| formula | system | theory | result |
|---|---|---|---|
| an adlayer of CHC on Al/Ir-terminated IrAl(110) | 1.02 nm² cell | rev-vdW-DF2 | work function at a coverage of 9.8 per nm² 3.21 eV; adsorbate Bader charge, averaged over the adlayer, at 9.8 adsorbates/nm² -0.73 e |
| layer of adsorbed NH3 on Si-terminated hexagonal MoSi2(10-11) | lateral cell area: 1.07 nm² | rev-vdW-DF2 | work function at a coverage of 0.9 per nm² 4.24 eV; adsorbate Bader charge, averaged over the adlayer, at 0.9 adsorbates/nm² -0.01 e |